DFT results

Calculations on 8-layer WSe2 with AbA BcB CaC AbA BcB CaC AbA BcB stacking (sites lettered from the bottom, anions in capitals) with rev-vdW-DF2 (remark: not checked against measurements) yield a separation of the closest atomic planes of layers 7 and 8 (numbered bottom to top) of 3.182 Å.